First-principles data

NbIrRhPt in Pmmm; vdW-DF3-opt2; formation energy from the elements: -0.61 eV atom⁻¹
Hf-Pd-Ag compound Hf₂PdAg in P4/mmm, #123; hybrid DFT (HSE06); formation energy from the elements: -0.26 eV atom⁻¹
AgMgBi in C2/m; PET-OMat-S (machine-learned potential); formation energy from the elements: -0.07 eV atom⁻¹
Ta-Ga compound Ta₈Ga in I4/mmm, #139; AM05 (remark: doubtful: it includes the strain energy of another functional's geometry); formation energy from the elements: -0.04 eV atom⁻¹
Nb-Mo-Pt compound Nb₂MoPt in P4/mmm, #123; hybrid DFT (HSE06) (remark: doubtful: it includes the strain energy of another functional's geometry); formation energy from the elements: -0.38 eV atom⁻¹
Sr₂BiSbO₆ in R3̄, #148; SevenNet-l3i5 (machine-learned potential); formation energy from the elements: -2.05 eV atom⁻¹
sodium platinum telluride Na₂Pt₃Te₄ in Fmmm, #69; PET-MAD-S 1.6 (machine-learned potential); formation energy from the elements: -0.53 eV atom⁻¹
Ag-Zr-Ta compound AgZrTa in Cmme, #67; TM (remark: doubtful: it includes the strain energy of another functional's geometry); formation energy from the elements: 0.05 eV atom⁻¹
MoW2N6 in C222; MACE-MPA-0 (machine-learned potential); formation energy from the elements: -0.17 eV atom⁻¹
Ti-Zr-Ni compound Ti₂ZrNi in P4/mmm, #123; RPA@r2SCAN; formation energy from the elements: -0.14 eV atom⁻¹
gold vanadium sulfide AuVS₂ in R3̄m, #166; SevenNet-l3i5 (machine-learned potential); formation energy from the elements: -0.62 eV atom⁻¹
Cs₄Br₃I in Cmmm, #65; DFT-PBEsol; formation energy from the elements: -1.85 eV atom⁻¹